DFT results

* MnAuLi [I4mm]: PET-OMat-S (machine-learned potential) bulk modulus 69 GPa
* Fe₄CuPd₂Ni [P4/mmm]: EAM (force field) bulk modulus 142 GPa
* Rh2In3 [P-3m1]: MACE-MPA-0 (machine-learned potential) bulk modulus 97 GPa
* KIrTe2 [R-3m]: PBEsol bulk modulus 48 GPa
* Pt₄Ge [P-1]: PET-OMat-S (machine-learned potential) bulk modulus 203 GPa
* Fe2P-type Pt₂Ge: MACE-MPA-0 (machine-learned potential) bulk modulus 193 GPa
* NaRhS₂ [P-3m1]: r2SCAN bulk modulus 75 GPa
* TaW₃Si₈ [C2/m]: PET-OMAD-S (machine-learned potential) bulk modulus 205 GPa
* Ba2Hg2AsSbF2 [P4mm]: PET-MAD-S 1.6 (machine-learned potential) (remark: doubtful: the cell is unstable against strain in DFT) bulk modulus 39 GPa
* In₂Ge₂O₇ [C2/m], at 9 GPa: PBEsol bulk modulus 158 GPa
* Mn₃FeHg₂Al₂ [Fmmm]: MACE-MPA-0 (machine-learned potential) bulk modulus 110 GPa
* PtAg4In [P-6m2]: MACE-MPA-0 (machine-learned potential) bulk modulus 91 GPa
* Nb [Im-3m]: PBEsol bulk modulus 185 GPa; vs observed: bulk modulus 168 GPa (bcc, 293 K, adiabatic)
* Cd₅SSe₄ [I4/m]: PET-OMat-S (machine-learned potential) bulk modulus 61 GPa
* BaHOBr [P6₃mc], cell parameters taken from SrHOBr: optB88-vdW bulk modulus 58 GPa
* GaBN₂ [R3m]: PET-OMat-S (machine-learned potential) bulk modulus 228 GPa